Calculated properties

* CdInBiTe (R3m): PET-OMat-S (machine-learned potential) ΔEf -0.2 eV/atom
* Cd4HgSeTe4 (R3m): DFT (LDA) (remark: doubtful: it includes the strain energy of another functional's geometry) ΔEf -0.3 eV/atom
* In₂Ga₂SeS₃ (Pm): DFT (PBEsol) ΔEf -0.5 eV/atom
* HfAgInSn (Pmmm): vdW-DF-cx ΔEf -0.2 eV/atom
* Cs₂ThBrCl₄I (I4mm): DFT (r2SCAN) ΔEf -2.3 eV/atom
* BaMnSb (P4/nmm): SevenNet-0 (machine-learned potential) (remark: not the ground state) ΔEf -0.4 eV/atom
* Sr₃GeO₄ (Amm2): SevenNet-0 (machine-learned potential) ΔEf -2.4 eV/atom
* lead(II) metasilicate (PbSiO₃) (Pm-3m): DFT (PBEsol) ΔEf -1.9 eV/atom; vs measured: PbSiO3 (alamosite, P2/c): formation enthalpy -273.83 kcal/mol, or -2.3749 eV/atom
* MgAg3 (Pmmm): DFT (PBEsol) ΔEf -0.1 eV/atom
* VMo (P4/mmm), 3 + 3 superlattice: DFT (r2SCAN) ΔEf -0.1 eV/atom
* Cu₄HgO₅ (I4/m): DFT (PBEsol) ΔEf -0.4 eV/atom
* CSn₃ (P3m1): PET-MAD-S 1.6 (machine-learned potential) ΔEf 0.6 eV/atom
* Sn2SiGe4C (Cm): PET-MAD-S 1.6 (machine-learned potential) ΔEf 0.3 eV/atom
* MgCdSi₂SbP₃ (P1): PET-OMat-S (machine-learned potential) ΔEf -0.2 eV/atom
* Sn₂S₃Te (C2/m): DFT (LDA) ΔEf -0.3 eV/atom
* Au₂SnGeTe₄ (Fmm2): PET-OMat-S (machine-learned potential) ΔEf -0.1 eV/atom